Y5Pd2In4 (Pbam) by r2SCAN -> avg. Bader charge (Y) 1.54 e, avg. Bader charge (Pd) -1.64 e, avg. Bader charge (In) -1.11 e
RbH2PO4 (I-42d) by r2SCAN -> avg. Bader charge (Rb) 0.90 e, avg. Bader charge (H) 0.67 e, avg. Bader charge (P) 3.88 e, avg. Bader charge (O) -1.53 e
Ir2FeAl (P4/mmm) by r2SCAN -> avg. Bader charge (Ir) -1.55 e, avg. Bader charge (Fe) 0.85 e, avg. Bader charge (Al) 2.25 e
Cs4YAc3O8 (R-3m) by r2SCAN -> avg. Bader charge (Cs) 0.79 e, avg. Bader charge (Y) 2.19 e, avg. Bader charge (Ac) 2.17 e, avg. Bader charge (O) -1.48 e
TaOBr2Cl (C2/m) by r²SCAN+rVV10 -> avg. Bader charge (Ta) 2.66 e, avg. Bader charge (O) -1.18 e, avg. Bader charge (Br) -0.48 e, avg. Bader charge (Cl) -0.51 e
Sr3Au2Sn (P4/mmm) by r2SCAN -> avg. Bader charge (Sr) 1.34 e, avg. Bader charge (Au) -1.34 e, avg. Bader charge (Sn) -1.35 e
ScSnSe3 (Cmc21) by r²SCAN+rVV10 -> avg. Bader charge (Sc) 1.78 e, avg. Bader charge (Sn) 1.09 e, avg. Bader charge (Se) -0.96 e
ZrIrAl (Pnma) by r2SCAN -> avg. Bader charge (Zr) 1.67 e, avg. Bader charge (Ir) -3.44 e, avg. Bader charge (Al) 1.77 e
Sc2Fe3Si5 (P4/mnc) by r2SCAN -> avg. Bader charge (Sc) 1.55 e, avg. Bader charge (Fe) -0.55 e, avg. Bader charge (Si) -0.29 e
Y8AsTe3S3 (R-3m) by r²SCAN+rVV10 -> avg. Bader charge (Y) 1.54 e, avg. Bader charge (As) -2.01 e, avg. Bader charge (Te) -1.54 e, avg. Bader charge (S) -1.90 e
Ta3B2As (P63/mmc) by r2SCAN -> avg. Bader charge (Ta) 1.51 e, avg. Bader charge (B) -1.69 e, avg. Bader charge (As) -1.16 e
La6GeTe5 (C2/m) by r²SCAN+rVV10 -> avg. Bader charge (La) 1.52 e, avg. Bader charge (Ge) -2.02 e, avg. Bader charge (Te) -1.42 e
KTe2O6 (C2/m) by r2SCAN -> avg. Bader charge (K) 0.91 e, avg. Bader charge (Te) 3.22 e, avg. Bader charge (O) -1.23 e
Co(CH4N2S)2(SCN)2 (P-1) by r²SCAN+rVV10 -> avg. Bader charge (Co) 1.21 e, avg. Bader charge (C) 0.81 e, avg. Bader charge (N) -1.36 e, avg. Bader charge (H) 0.48 e, avg. Bader charge (S) -0.03 e
Ca2Cu2O5 (Pna21) by r2SCAN -> avg. Bader charge (Ca) 1.59 e, avg. Bader charge (Cu) 1.26 e, avg. Bader charge (O) -1.14 e
VOCl (vanadium(III) oxide chloride) (Pmmn) by r²SCAN+U+rVV10 -> avg. Bader charge (V) 1.90 e, avg. Bader charge (O) -1.27 e, avg. Bader charge (Cl) -0.63 e
Mg2FeIrO6 (R3) by r²SCAN+U -> avg. Bader charge (Mg) 1.76 e, avg. Bader charge (Fe) 1.92 e, avg. Bader charge (Ir) 2.02 e, avg. Bader charge (O) -1.24 e
C11H19ClNNbOSi (P-1) by r²SCAN+rVV10 -> avg. Bader charge (Cl) -0.66 e
Na2Ca2Ta3O10 (I4/mmm) by r2SCAN -> avg. Bader charge (Na) 0.90 e, avg. Bader charge (Ca) 1.64 e, avg. Bader charge (Ta) 2.87 e, avg. Bader charge (O) -1.37 e
Mg3RhAu (Cmcm) by r2SCAN -> avg. Bader charge (Mg) 1.53 e, avg. Bader charge (Rh) -2.29 e, avg. Bader charge (Au) -2.29 e
RhIr2Cu (C2/m) by r2SCAN -> avg. Bader charge (Rh) 0.06 e, avg. Bader charge (Ir) -0.19 e, avg. Bader charge (Cu) 0.32 e
WMo9 (P4/mmm) by r2SCAN -> avg. Bader charge (W) -0.10 e, avg. Bader charge (Mo) 0.01 e
LuScO3 (lutetium scandium oxide) (P63/mmc) by r2SCAN -> avg. Bader charge (Lu) 2.23 e, avg. Bader charge (Sc) 2.07 e, avg. Bader charge (O) -1.43 e
ordered CaGa1.5Al2.5 (Ibam) by r2SCAN -> avg. Bader charge (Ca) 1.39 e, avg. Bader charge (Ga) -1.92 e, avg. Bader charge (Al) 0.60 e
Ti2MnCoRh2Ga2 (P-4m2) by r2SCAN -> avg. Bader charge (Ti) 1.38 e, avg. Bader charge (Mn) 0.20 e, avg. Bader charge (Co) -0.31 e, avg. Bader charge (Rh) -1.34 e, avg. Bader charge (Ga) 0.02 e
BaPt5Ge2 (Immm) by r2SCAN -> avg. Bader charge (Ba) 1.31 e, avg. Bader charge (Pt) -0.50 e, avg. Bader charge (Ge) 0.60 e
LiCuSnO4 (C2/m) by r2SCAN -> avg. Bader charge (Li) 0.91 e, avg. Bader charge (Cu) 1.37 e, avg. Bader charge (Sn) 2.52 e, avg. Bader charge (O) -1.20 e
SrFeO3 (strontium ferrate(IV)) (C2/m) by r²SCAN+U -> avg. Bader charge (Sr) 1.65 e, avg. Bader charge (Fe) 1.95 e, avg. Bader charge (O) -1.20 e
KSn2Se4 (Cm) by r²SCAN+rVV10 -> avg. Bader charge (K) 0.84 e, avg. Bader charge (Sn) 1.17 e, avg. Bader charge (Se) -0.79 e
Tl3TmY2S6 (C2/m) by r²SCAN+rVV10 -> avg. Bader charge (Tl) 0.62 e, avg. Bader charge (Tm) 1.97 e, avg. Bader charge (Y) 2.02 e, avg. Bader charge (S) -1.31 e
MgNiCuZn (F-43m) by r2SCAN -> avg. Bader charge (Mg) 1.58 e, avg. Bader charge (Ni) -0.82 e, avg. Bader charge (Cu) -0.65 e, avg. Bader charge (Zn) -0.12 e
Ti5NbCo4 (P4/mmm) by r2SCAN -> avg. Bader charge (Ti) 1.22 e, avg. Bader charge (Nb) -0.69 e, avg. Bader charge (Co) -1.36 e